Calculated properties

## amorphous InGaZnO4 (cooled at 3 K/ps), O atom (bonded to 1 In and 2 Zn; to 1 In and 3 Zn without the defect; 3.57 Å from the defect) at interstitial H (charge -1; as a hydroxyl; nearest metals Ga at 2.3 Å, Zn at 2.5 Å, Zn at 2.6 Å, In at 3.0 Å and Zn at 3.1 Å)
HSE06 on r2SCAN geometries results
remark: such values missed their lab check; a learned potential made the glass; it may ionize in a larger cell; metals trap two of the electrons, and in HSE06 such forms are almost never as stable as charge +1
quadrupole coupling C_Q of ¹⁷O: 3.39 MHz